DFT results

Formula, Space group, System, Functional, Shortest distance from W to the nearest W [Å], Shortest distance from W to the nearest Al [Å], Shortest distance from W to the nearest Ni [Å], Shortest distance from Al to the nearest Al [Å], Shortest distance from Al to the nearest Ni [Å], Shortest distance from Ni to the nearest Ni [Å]
NiAl, Pm-3m, "randomly placed W atoms on Al sites, 6.1 per 100 lattice sites, or 12% of the Al sites", DFT (PBEsol), 2.49, 2.78, 2.40, 2.77, 2.31, 2.64